HfZrSi4C6 (space group Cm) by RPA@r2SCAN => ΔE_mix vs. Imm2 HfSi₂C₃ and Imm2 ZrSi₂C₃ 0.130 meV atom⁻¹